{"compound": "γ-indium sesquiselenide", "system": "temperature: 300", "lab value": "In2Se3 (α): thermal conductivity 1.05 W/(m K) (300 K)", "method": "PBEsol", "phonon contribution to the thermal conductivity along c at 300 K (Peierls–Boltzmann equation, GGA-PBEsol) [W m-1 K-1]": 1.09}
{"compound": "Cs2I3O8(IO3)", "space_group": "P63", "system": "(0001) surface", "method": "r2SCAN", "remark": "may be polar", "surface energy γ [J m⁻²]": 0.39}
{"compound": "alpha-zinc pyrovanadate", "space_group": "C2/c, monoclinic", "method": "phonons at Γ and the response to a field (r2SCAN)", "zero-frequency dielectric constant ε(0) given to AMSET": 9.4, "effective POP energy [meV]": 63}
{"compound": "LaMn2Ge2", "space_group": "I4/mmm", "lab value": "saturation moment per atom 0.62 μB (single crystal, 0 K, magnetization)", "method": "r2SCAN", "net magnetization [μ_B/atom]": 0.00}
{"compound": "Pb₂Sb₂Te₅", "space_group": "P-3m1, trigonal", "method": "HSE06+D3", "formation energy per atom [eV per atom]": -0.25}
{"compound": "Li5NCl2", "space_group": "R-3m", "method": "optB86b-vdW", "computed band-gap energy [eV]": 2.08}
{"compound": "ZnCd₂S₃", "space_group": "Imm2, orthorhombic", "method": "r2SCAN", "largest principal value of the r2SCAN BTE lattice thermal conductivity tensor at 300 K [W m-1 K-1]": 11.02}
{"compound": "Ta₂TmN₄", "space_group": "Cmcm, orthorhombic", "method": "r2SCAN", "absolute ratio of negative- to positive-Grüneisen mode contributions to thermal expansion at 300 K, calculated with r²SCAN [%]": 0.00, "direction-averaged CLTE at 300 K (full QHA with r2SCAN) [ppm/°C]": 7.7}
{"compound": "Bi₄ThY₃", "space_group": "Cmmm, orthorhombic", "method": "Eliashberg theory (on r2SCAN's linear response, with PBEsol's spin-orbit correction)", "Sommerfeld coefficient γ (r2SCAN, SOC-corrected where applicable) [mJ/(mol K²)]": 7.39, "Tc (anisotropic Eliashberg, r2SCAN, any SOC correction included) [K]": 0.0, "electron-phonon coupling constant λ": 0.19, "Tc (isotropic Migdal–Eliashberg) [K]": 0.0, "λ⟨ω²⟩ (r2SCAN, with any SOC correction) [meV²]": 34, "logarithmic average phonon frequency ω_log in r2SCAN, including any spin-orbit correction [meV]": 11.5}
{"compound": "Hf2ZnC", "space_group": "P63/mmc", "system": "(10-10) surface", "method": "r2SCAN", "E_vac − EF [eV]": 3.46}
{"compound": "MgCu₂SiTe₄", "space_group": "I-42m, tetragonal", "system": "temperature: 300, bands: hse06, carriers: electrons, doping: 19", "method": "AMSET (r2SCAN's bands fitted to HSE06's, with spin-orbit coupling)", "S (AMSET, ne = 10¹⁹ cm⁻³, T = 300 K) [μV K⁻¹]": -251, "AMSET-calculated power factor (PF) at 300 K, maximised over electron concentration [μW/(cm K²)]": 22.0, "peak n-type thermoelectric power factor S²σ at 300 K along the most favorable axis, from AMSET [μW/(cm K²)]": 24.8, "AMSET peak σS² along the most favourable axis divided by σS² along the least favourable axis at equal n-type doping and 300 K": 1.5, "peak n-type ZT at 300 K with an assumed lattice thermal conductivity": 0.51}
{"compound": "ZnCdMg₂Se₄", "space_group": "I-42m, tetragonal", "method": "r2SCANh", "computed Eg^dir [eV]": 2.80, "density ρ [g cm⁻³]": 4.35, "energy above the convex hull of competing phases [meV/atom]": 10}
{"compound": "Al₂InN₃", "space_group": "Cmc2₁, orthorhombic", "method": "r2SCAN", "maximum electromechanical coupling coefficient k_t² [%]": 6.3, "piezoelectric charge coefficient d33 along the direction of its maximum [pC/N]": 6.04, "piezoelectric coefficient e33 along the direction of its maximum [C m⁻²]": 1.47, "max. clamped-film piezoelectric constant e31,f [C m⁻²]": 1.09, "maximum longitudinal piezoelectric voltage coefficient [mV m/N]": 55.0, "(e31,f²/ε)_max [GPa]": 11.5}
{"compound": "Ta2VSe6", "space_group": "P-31m", "system": "gap: HSE06, wavelength: 365, period: 100, width: 30, height: 150", "method": "Meep, on r2SCAN+rVV10", "wire grid polarizer contrast ratio at 365 nm [dB]": 14.7, "wire-grid polarizer transmittance at 365 nm [%]": 73}
{"compound": "IrBa₃", "space_group": "Pnma, orthorhombic", "method": "r2SCAN", "volume per atom [Å^3/atom]": 41.8}
{"compound": "Te₂Se₃Br(11-1) surface", "space_group": "P-1, triclinic", "method": "r2SCAN+rVV10", "surface energy γ [J m⁻²]": 0.18}